First-principles data

r2SCAN on r2SCAN+rVV10 geometries run on bare Co(0001) slab, Cl atom (in Cl3Ti; bonded to Ti, and to Co of the surface; one of 3 alike) of the adsorbed product of the step TiCl4 → TiCl3* + Cl*, 1.19 nm⁻² coverage (remark: the product may have lower forms) finished: Bader effective charge of chlorine in the ground state = -0.60 e, Bader charge of Cl with the core hole (hole charge included) = -0.03 e, Bader electrons gained by the adsorbate upon core-hole creation (overestimates the charge transfer) = 0.64, full span of initial-state Cl 2p3/2 XPS shifts within the set of like atoms (highest − lowest) = 0.12 eV
HSE run on α-quartz silica (P3₂21, No. 154), Na–Hf complex (Naᵢ–Hf(Si)), charge 0, spin 1/2, about C1 symmetry, nucleus: Hf with 4 O at 1.95 to 2.03 Å, part of the defect and with the most spin (remark: this charge is never the stable one) finished: site spin magnetisation (Voronoi-cell integration) = 0.579 electrons, s-orbital spin population in the atom's PAW sphere = 0.020 electrons, N_p↑ − N_p↓ in the atom's PAW sphere = 0.003 electrons, d contribution to the site's PAW-sphere spin magnetisation = 0.373 electrons